Computed values

Compound & Symmetry & Case & Method & Remark & Result \\
\hline
C₆H₄Br₂O₂Se & Pc & - & MS0 & doubtful & hole mass (harmonic mean over directions) 6.563 m_e \\
CaAt₂ & P-3m1 & +3% biaxial strain in the (0001) plane & MS1 & - & hole mass (harmonic mean over directions) 0.630 m_e \\
Sb₂TeO₆ & Cmce & - & GGA-PBEsol & - & hole mass (harmonic mean over directions) 1.509 m_e; median energy of the optical transitions 5.975 eV \\
Cs2BaPb2Te4 & C2/m & +3.6% shear strain between [001] and [010] & r²SCAN & - & hole mass (harmonic mean over directions) 1.122 m_e; energy relative to the unstrained cell 1.181 meV/atom; shear stress 0.232 GPa \\
V₂HgO₆ & Amm2 & - & r²SCAN & doubtful & hole mass (harmonic mean over directions) 2.232 m_e \\
Sr3Al2O6 & I4/mmm & +1.2% biaxial strain in the (100) plane & LDA & - & hole mass (harmonic mean over directions) 1.062 m_e \\
C12H12O4 & C2/m & at 4.5 GPa & r²SCAN+D3(BJ) & doubtful & hole mass (harmonic mean over directions) 1.310 m_e \\
Li₂HPSe₄ & P1 & - & MS-PBEl & - & hole mass (harmonic mean over directions) 1.315 m_e \\
Sn₂LaNaO₆ & P4/mmm & - & GGA-PBEsol & doubtful & hole mass (harmonic mean over directions) 1.870 m_e \\
C₁₄H₈Se₂ & P2₁/c & -1% biaxial strain in the (100) plane & rVV10 & - & hole mass (harmonic mean over directions) 2.076 m_e; energy relative to the unstrained cell 0.193 meV/atom; mean in-plane stress, positive in tension -0.282 GPa \\
Hg₂Mg₃STe₄ & R3m & - & r²SCAN & - & hole mass (harmonic mean over directions) 0.239 m_e; shear modulus (Hill average) 14.12 GPa; Young's modulus (Hill average) 37.96 GPa; elastic constant C11 64.29 GPa; elastic constant C12 31.31 GPa \\
PdSiS₂Te & C2/m & - & OFR2 & - & hole mass (harmonic mean over directions) 7.107 m_e \\
C8H5ClN4 & P-1 & +1% biaxial strain in the (001) plane, other dimensions held & rVV10 & - & hole mass (harmonic mean over directions) 2.120 m_e; energy relative to the unstrained cell 0.232 meV/atom; mean in-plane stress, positive in tension 0.336 GPa \\
SrGeN₂O₈ & C2/m & - & HSE & doubtful & hole mass (harmonic mean over directions) 1.477 m_e \\
TaLu₂YO₇ & Cmcm & on the lattice of LaLu2TaO7 & r²SCAN & - & hole mass (harmonic mean over directions) 1.564 m_e \\
ZrSn₂O₄ & P4₂/mbc & - & GGA-PBEsol & - & hole mass (harmonic mean over directions) 1.213 m_e; elastic constant C11 60.30 GPa; elastic constant C12 60.17 GPa; elastic constant C13 31.03 GPa; elastic constant C33 165.9 GPa \\
Li10GeP2S12 & P42mc & - & GGA-PBEsol & - & hole mass (harmonic mean over directions) 2.111 m_e \\
Si₂CN₄ & Aea2 & +0.5% uniaxial strain along [010] & r²SCAN & doubtful & hole mass (harmonic mean over directions) 2.065 m_e \\
HfBi₁₂O₂₀ & I23 & - & TPSS & - & hole mass (harmonic mean over directions) 0.916 m_e \\
fcc Ar & Fm-3m & - & r²SCAN+D3(BJ) & doubtful & hole mass (harmonic mean over directions) 2.753 m_e \\
Sr₂Ba₂Se₃Te & I4/mmm & at 2 GPa & GGA-PBEsol & - & hole mass (harmonic mean over directions) 0.356 m_e \\
orthorhombic LuLaO₃ & - & -3.6% biaxial strain in the (100) plane & GGA-PBEsol & - & hole mass (harmonic mean over directions) 1.084 m_e; energy relative to the unstrained cell 31.61 meV/atom; mean in-plane stress, positive in tension -9.764 GPa \\
Al₃In₄Sb₄As₃ & Imm2 & - & GGA-PBEsol & doubtful: the gap is so narrow that the bands may be inverted & hole mass (harmonic mean over directions) 0.064 m_e \\
Al₂LuYO₆ & P-3m1 & +2% uniaxial strain along [1-100], other dimensions held & r²SCAN & - & hole mass (harmonic mean over directions) 1.265 m_e; energy relative to the unstrained cell 3.484 meV/atom; uniaxial stress, positive in tension 5.372 GPa \\